compound; space group; case; theory; result
cubic CaTiF₆(111) surface; Fm3̄m; top layer a half-occupied layer of Ca, then 3 F; r²SCAN; displacement of surface calcium atoms away from the middle of the slab -2.35 Å
CrB-type VB(010) surface; -; top layer V, then B; r²SCAN; displacement of surface vanadium atoms away from the middle of the slab -0.06 Å
orthorhombic NaGaH₄(100) surface; Cmcm; top layer H, then NaGaH₂; r²SCAN; displacement of surface hydrogen atoms away from the middle of the slab -0.04 Å
monoclinic BaP₂(101̄) surface; P2₁/c; top layer a half-occupied layer of Ba, then Ba and P; r2SCAN+rVV10; displacement of surface barium atoms away from the middle of the slab -0.24 Å